DFT results

Ba3STeSe (P2/m) / PBEsol+D3(BJ) / theoretical VBM–CBM gap: 1.77 eV
Al<sub>4</sub>Co<sub>3</sub>(11-20) surface (R3m, rhombohedral), 5.4 Å film / HISS / theoretical VBM–CBM gap: 0.00 eV
MgRu2Al3 (P4/mmm), (110) surface, 8.7 Å film / HISS / theoretical VBM–CBM gap: 0.00 eV
Zr6O3N (R3) / MS1 / theoretical VBM–CBM gap: 0.00 eV
LuNi<sub>2</sub>Ru<sub>4</sub>Y<sub>5</sub> (I4/mmm, tetragonal) / HSE06 / theoretical VBM–CBM gap: 0.00 eV
Cu<sub>8</sub>Ge (I4/mmm, tetragonal) / HSE06 / theoretical VBM–CBM gap: 0.00 eV
Fe<sub>2</sub>Ni<sub>2</sub>PdPt(101) surface (P4/mmm, tetragonal), 10.2 Å film / HISS / theoretical VBM–CBM gap: 0.00 eV
BiIn<sub>2</sub>Sr(001) surface (Pmmn, orthorhombic), 15.2 Å film / r2SCAN+SOC / theoretical VBM–CBM gap: 0.00 eV
Ni<sub>2</sub>Si<sub>2</sub>TaTi(010) surface (Amm2, orthorhombic), 7.9 Å film / LDA / theoretical VBM–CBM gap: 0.00 eV
SrTeO4 (P2/c), (010) surface, 12.1 Å film / HSE06 / theoretical VBM–CBM gap: 3.88 eV
Br<sub>6</sub>CrCs<sub>2</sub>Li(10-10) surface (P-3m1, trigonal), 12.9 Å film / HSE06 / theoretical VBM–CBM gap: 2.92 eV
Co<sub>4</sub>NiPd(110) surface (Amm2, orthorhombic), 5.4 Å film / r²SCAN / theoretical VBM–CBM gap: 0.00 eV
Hf2Ti2Al3 (Cmmm) / PBEsol / theoretical VBM–CBM gap: 0.00 eV
ordered Sr<sub>0.5</sub>Ca<sub>0.5</sub>UO<sub>4</sub> (P2/m, monoclinic) / rMS-RPBEl / theoretical VBM–CBM gap: 2.15 eV
ordered PtS<sub>0.5</sub>SeTe<sub>0.5</sub> (P2<sub>1</sub>, monoclinic) / HSE12+SOC / theoretical VBM–CBM gap: 1.94 eV
FeNb<sub>8</sub>(010) surface (Fmmm, orthorhombic), 9.7 Å film / LDA / theoretical VBM–CBM gap: 0.00 eV